Calculated properties

crystal	symmetry	case	functional	RPBE formation energy with respect to the mixture of competing phases [meV per atom]
Ag6ZnAl	#187	compare: mixture	RPBE against the same mixture relaxed again	27
CsLaTe2	R-3m	compare: mixture	RPBE against the same mixture relaxed again	-130
Ti2SiN	P63/mmc	compare: mixture	RPBE against the same mixture relaxed again	30
YNiC	P42/mmc	compare: mixture	RPBE against the same mixture relaxed again	-34
Ti3ZnN	#63	compare: mixture	RPBE against the same mixture relaxed again	-30
Zr2CS MAX phase	-	compare: mixture	RPBE against the same mixture relaxed again	-59
SbSe2	#12	compare: mixture	RPBE against the same mixture relaxed again	4
SrZrSe3	#62	compare: mixture	RPBE against the same mixture relaxed again	60